PBEsol (partly with r2SCAN force constants) + T-matrix and Boltzmann transport run on β-carborundum, substitutional tin on the carbon site, q = +2, 2S = 2, no scattering by free electrons or holes (remark: the same calculation in r2SCAN missed its lab check on dopants that give free carriers; the defect's scattering is probably a little low; leaves out scattering by the defect's spin or reorientation; may not be converged in the phonon mesh; rough, as its electronic state depends on the k-points) finished: number density of defects degrading the 300 K lattice thermal conductivity by 10% = 1.5e+18 per cm³, number density of defects degrading the 300 K lattice thermal conductivity by 50% = 2.7e+19 per cm³